Simulation summary

| Crystal | Case | Theory | Remark | Si-H bond distance [Å] | Bond length d(Si-Si) [Å] | Bond length between surface Si and adsorbate O [Å] |
|---|---|---|---|---|---|---|
| Si(100)-(2×1) slab with one NH2 at the same end of every dimer in a row and one H at the opposite end | surface Si atom (bonded to H and 2 Si, and to O of the adsorbate; 1.6 Å below the adsorbate-free surface's top heavy atom) beside reacted N2O (split into N2 (with no bond to the surface) and O (on Si)), adsorbed at an areal density of 0.85/nm² | r²SCAN+rVV10 | other products may be lower | 1.50 | 2.35 | 1.66 |